First-principles data

PBEsol gives Nb6Cr7 (R-3m) a ρ_calc of 8.21 g/cm3, a decomposition energy (negative if stable) of 37 meV atom⁻¹ and a density of states at the Fermi level of 1.01 per eV per atom. r2SCAN+rVV10 predicts that Hg1 In4 Te3 (P21/m) has a ρ_calc of 7.55 g/cm3, a decomposition energy (negative if stable) of 39 meV atom⁻¹, a cohesion energy of 2.65 eV per atom and a density of states at the Fermi level of 0.37 per eV per atom. r2SCAN predicts that La2 O4 Zn1 (P42/ncm) has a ρ_calc of 6.87 g/cm3, a decomposition energy (negative if stable) of 55 meV atom⁻¹ and a cohesion energy of 6.00 eV per atom. r2SCAN predicts that Gd1 K1 Na1 Nb1 O5 (P4/nmm) has a ρ_calc of 4.96 g/cm3, a decomposition energy (negative if stable) of -7 meV atom⁻¹ and a cohesion energy of 5.85 eV per atom. r2SCAN+rVV10 predicts that Co1 Nb1 Te5 (Cmcm) has a ρ_calc of 7.21 g/cm3, a decomposition energy (negative if stable) of 29 meV atom⁻¹, a cohesion energy of 3.78 eV per atom and a density of states at the Fermi level of 0.41 per eV per atom. HSEsol predicts that YAg16Ga8Al7Te32 (I-4) has a ρ_calc of 5.73 g/cm3 and a decomposition energy (negative if stable) of 20 meV atom⁻¹. r2SCAN gives Au6Zn8Sn (R-3) a ρ_calc of 11.30 g/cm3, a decomposition energy (negative if stable) of 28 meV atom⁻¹, a cohesion energy of 2.52 eV per atom and a density of states at the Fermi level of 0.24 per eV per atom. r2SCAN+rVV10 predicts that Ba2 Pd1 Si1 (R3m) has a ρ_calc of 4.56 g/cm3, a decomposition energy (negative if stable) of 40 meV atom⁻¹, a cohesion energy of 4.01 eV per atom and a density of states at the Fermi level of 0.42 per eV per atom. r2SCAN predicts that Ge1 Np2 Ru3 (R-3m) has a ρ_calc of 13.41 g/cm3, a decomposition energy (negative if stable) of -57 meV atom⁻¹, a cohesion energy of 5.73 eV per atom and a density of states at the Fermi level of 0.96 per eV per atom. r2SCAN+rVV10 predicts that Mg2 O5 S1 (C2/m) has a ρ_calc of 2.69 g/cm3, a decomposition energy (negative if stable) of 65 meV atom⁻¹ and a cohesion energy of 4.94 eV per atom. r2SCAN predicts that B2 Li2 O10 Sc2 Te1 (P21/c) has a ρ_calc of 3.92 g/cm3, a decomposition energy (negative if stable) of 39 meV atom⁻¹ and a cohesion energy of 5.79 eV per atom. r2SCAN+rVV10 predicts that TlBrCl (Fmm2) has a ρ_calc of 5.10 g/cm3, a decomposition energy (negative if stable) of 28 meV atom⁻¹ and a cohesion energy of 2.55 eV per atom.